Simulation summary

When W (Im-3m) is measured, the mean surface energy is 2.8 J/m² (solid-vapor surface). DFT (PBE) predicts that a (111)-oriented bcc W surface (12.9 Å film) has a specific surface energy of 3.6 J/m2. HSE06@PBE predicts that a sheet of InGaS2 (P3m1) (3 layers) has a calculated Eg (direct) of 2.089 eV. DFT (PBEsol) gives MgSiN2 (P3m1) a V/N of 11 Å3/atom. DFT (PBE) predicts that a (100)-oriented GeSi5 surface (Imm2) (7.8 Å film, hydrogen-capped) has a conduction band minimum below the vacuum level of 3.5 eV. DFT (PBE) gives a (11-20) slab of sodium chromium selenide NaCrSe2 (R-3m) (5.6 Å film) a total magnetic moment per atom of 0.8 μ_B/atom. DFT (PBE) predicts that a neutral vacancy on the Mo sublattice in tungsten molybdenum nitride WMoN2 (P6_3/mmc) (32-atom cell, from the pure elements) has a ΔEf of -0.6 eV. DFT-LDA predicts that a (11-20)-oriented Si2GeSn surface (R3m) (6.1 Å film, hydrogen-capped) has an ionization potential of 4.8 eV. Experimentally, bulk ZnS (cubic, F-43m) has a band gap of 3.68 eV (298 K). PBE0@PBE predicts that a (110)-oriented zinc-blende ZnS surface (F-43m) (11.4 Å film) has a calculated Eg (direct) of 4.278 eV. DFT (PBEsol) gives a (10-10) slab of Cu-Zn compound Cu5Zn (P-3m1) (8.8 Å film) an average nearest-neighbor distance of 2.475 Å, an extent of the slab's atomic coordinates along the surface normal of 7.725 Å and a minimum atomic pair distance r_min of 2.437 Å. HSE06@PBE gives a neutral vacancy on the S sublattice in Rb2Li2SeS (P2_1/m) (24-atom cell) a calculated largest spacing between adjacent energy levels near the Fermi level of 2.267 eV and a calculated highest occupied to lowest unoccupied eigenvalue gap of 1.325 eV. DFT (PBE) gives the Ru-Ir compound Ru3Ir (Imm2) an electronic density of states near the Fermi level (within about 0.2 eV) of 0.786 states/eV per atom and a mean magnitude of the group velocity on the Fermi surface of 6.128 10⁵ m/s. HSE06@PBE gives a two-dimensional (2D) nanosheet of 2H-WSSe (3 layers) (remark: doubtful) an ionization potential of 3.9 eV. In the lab, ZrO2 (tetragonal, P42/nmc) shows a smallest direct gap of 5.87 eV (film, nanostructure, 5 nm layers in Al2O3 nanolaminate, Al2O3 absorption subtracted, optical transmission and reflection). PBE0@PBE predicts that t-ZrO2 has a calculated Eg (direct) of 6.901 eV. PBE+D3(BJ) predicts that a (11-20) slab of barium mercury oxide BaHgO2 (R-3m) (8.4 Å film) (remark: doubtful: it includes the strain energy of another functional's geometry) has a specific surface energy of 0.5 J/m2. r2SCAN+SOC gives Mo substituting for Nb in Zr2NbC2N (P-3m1) (1 in 4) an electronic density of states near the Fermi level (within about 0.4 eV) of 0.237 states/eV per atom. DFT (PBE) gives a neutral vacancy on the Al sublattice (site 5 of 5) in Al5N2PAs2 (R3m) (30-atom cell, from the pure elements) (remark: doubtful) a ΔEf of 2.4 eV. DFT (PBEsol) predicts that a (110)-oriented WGeSi surface (Cmcm) (12.1 Å film) has a work function φ of 4.6 eV. r2SCAN meta-GGA gives the (111) surface of diamond-cubic Ge (Fd-3m) (19.7 Å film, hydrogen-capped) a conduction band minimum below the vacuum level of 3.9 eV. WC gives a two-dimensional (2D) nanosheet of MnPtSeS3 (remark: doubtful: it includes the strain energy of another functional's geometry) an E_mix (reference: MnPtS4 and MnPtSe4 sheets of the same type) of 2.822 meV atom⁻¹. r2SCAN+D3(BJ)-ATM gives Ag8S3O (F-43m) a hole conductivity effective mass (directional harmonic mean) of 0.591 m_e and a highest Γ-point phonon frequency of the simulation cell of 440.8 cm⁻¹. DFT (PBE) predicts that the (100) surface of BaPbSn2O6 (I-42m) (11.7 Å film) has a conduction band minimum below the vacuum level of 4.9 eV. MEAM (force field) gives the Ti-Co compound Ti3Co (Pm-3m) (remark: doubtful: the cell and its end members may not have kept one structure) an alloy formation energy referenced to the Fm-3m phases of titanium and cobalt of -134.5 meV atom⁻¹. r2SCAN meta-GGA gives Cl substituting for Se in potassium molybdenum selenide KMo3Se3 (P6_3/m) (1 in 12) (remark: doubtful) a ΔE_sub of 0.6 eV. HSE06 hybrid DFT gives a two-dimensional (2D) nanosheet of zirconium tin selenide ZrSn3Se8 an ionization potential of 6.6 eV.